Computed values

With r2SCAN+SOC, we obtain for Pd2Hf (space group No. 191) a density of electronic states g(E) within roughly 0.2 eV on either side of the Fermi level of 0.749 states/eV per atom and an average v_F of 5.425 10⁵ m/s.
Calculations on ordered Hf0.5Zr0.5O2 (space group No. 115) (applied [001]–[110] shear of +4.5%) with r²SCAN (remark: without LO-TO splitting) yield an ω_max(Γ) of 669 1/cm.
Calculations on Ga3AuSc2 (space group No. 156) with GGA-PBEsol yield an incompressibility of 98 GPa.
With PET-OMAD-S (machine-learned potential), we obtain for TlRbTe (space group No. 160) an average volume per atom of 41.5 Å³ per atom.
Calculations on Ti4Fe (space group I4/m) (+1.6% biaxial strain in the (001) plane) with HSEsol yield an average volume per atom of 15.2 Å³ per atom.
With GGA-PBEsol, we obtain for SnSc2MgO6 (space group No. 146) a conduction-band effective mass of 0.54 m₀.
As measured, unstrained SnO (P4/nmm) has a smallest direct gap of 2.27 eV. Calculations on alpha-SnO (under uniaxial strain of -1% in the [110] direction) with optB88-vdW yield a computed min. direct gap of 1.896 eV.
Calculations on Al3ZnTi2 (space group No. 65) with GGA-PBEsol yield a ρ(300 K) of 16.7 micro-ohm cm.
With DFT-LDA, we obtain for ZnCaO2 (space group No. 166) a conduction-band effective mass of 0.51 m₀.
Calculations on WPtNi2 (space group I-4m2) with DFT-LDA yield a density of electronic states g(E) within roughly 0.2 eV on either side of the Fermi level of 0.650 states/eV per atom and an average v_F of 3.174 10⁵ m/s.
With vdW-DF-cx, we obtain for GaAg2BS4 (space group No. 82) a conduction-band effective mass of 0.20 m₀.
With RPA@PBEsol, we obtain for Co4Al3Ti (space group No. 229) (remark: doubtful: it includes the strain energy of another functional's geometry) a ΔE_f of -0.49 eV per atom.
Calculations on Li3POSe3 (space group Cm) with GGA-PBEsol yield a ΔE_f of -1.14 eV per atom.
Calculations on Al2SrTe4 (space group No. 125) (biaxial ε_∥ = -1%, (110) plane) with MN15 yield a computed min. direct gap of 3.513 eV.
Calculations on ordered Sr0.75Ca0.25O (space group No. 221) with r2SCAN+D4 yield a ⟨ε_∞⟩ of 3.529, an isotropically averaged refractive index n(λ → ∞) of 1.879 and a birefringence n_∥ − n_⊥ relative to the optic axis of 0.000.
Calculations on GaNbSc2C (space group No. 123) with BEEF-vdW yield an average volume per atom of 17.0 Å³ per atom.